SrCa3Cd2 [No. 191] by r²SCAN (remark: the magnetic order is undecided) → largest local moment 0.11 μ_B, net magnetization 0.02 T, magnitude of the spin polarisation of the Fermi-level density of states 5 %
Ca2(O2)F2 [C2/m] by r²SCAN+rVV10 → bulk modulus B_0 86 GPa
ilmenite-type ZnTiO3 [No. 148] by r²SCANh → magnetic moment per atom 0.00 Bohr magnetons per atom
BiSbTe3 [No. 160] by perturbation theory (r²SCAN) → electronic relative permittivity ε_el provided to AMSET 29.5
KBaBiUO7 [No. 11] by AMSET without the carriers' screening of phonons (r²SCAN's bands fitted to HSE06's, with spin-orbit coupling) → fraction of electron scattering due to polar phonons in the pure crystal at 900 K 100 %, n-type power factor anisotropy at 900 K (AMSET, best-axis peak over worst-axis value at the same doping) 3.0, maximum n-type power factor along the best axis at 900 K (AMSET) 0.9 μW/(cm K²), σ (AMSET, n_e = 10¹⁹ cm⁻³, T = 900 K) 1 S/cm, μ_e (n = 10¹⁹ cm⁻³, 900 K, AMSET) 1 cm²/Vs
Sn2SeS [No. 31], temperature: 900, bands: hse06, carriers: holes, doping: 19 by AMSET without the carriers' screening of phonons (r²SCAN's bands fitted to HSE06's, with spin-orbit coupling) → polar optical phonon (POP) fraction of intrinsic hole scattering at 900 K 85 %, 1/τ_POP (holes, pure crystal, 900 K) 192.9 per ps, AMSET thermopower at 900 K for 10¹⁹ cm⁻³ hole doping 430 μV/K
Lu2AsTe [No. 166] by r²SCAN+rVV10 → mean atomic volume 24.7 Å^3/atom
half-Heusler TiRhBi, (110)-oriented surface by r²SCAN → surface formation energy 1.37 J m⁻²
Rb2HfTe2F [No. 164] by r²SCAN+rVV10 (remark: the magnetic order is undecided) → largest local moment 0.09 μ_B, net magnetization 0.01 T, magnitude of the spin polarisation of the Fermi-level density of states 16 %
MgZnSb4 [No. 14] by r²SCAN+rVV10 → formation energy from the elements -0.09 eV atom⁻¹
Y2ScCu15 [P6/mmm] by r²SCAN → mass per unit volume 7.61 g/cm³, decomposition energy (negative if stable) 10 meV atom⁻¹, E_coh 4.10 eV atom⁻¹, electronic density of states at the Fermi level N(E_F) 0.47 per eV per atom
RbNiGa4As2 [R-3m], spin-orbit: if heavy by r²SCAN → r2SCAN resistivity of a square wire of width 8 nm at room temperature, including any spin-orbit correction 29.6 μΩ·cm
CuO [No. 55] by r²SCAN+U → largest local moment 0.64 μ_B, net magnetization 0.00 T, min(E_non-FM) − E_FM -48 meV per magnetic atom; vs experimental value: CuO (C2/c): ordered moment = 0.65 μB (for Cu)
Pd3SnO8 [No. 6] by r²SCAN → calculated E_gap 1.23 eV
Tl2PdAs4Se6S2 [P-1], (01-1) surface by r²SCAN+rVV10 → surface formation energy 0.32 J m⁻²
monoclinic AlNbO4 by Meep, on r²SCAN with the gap of HSE06 → wire grid polarizer contrast ratio at 193 nm 34.7 dB, transmission of the wire grid at 193 nm 19 %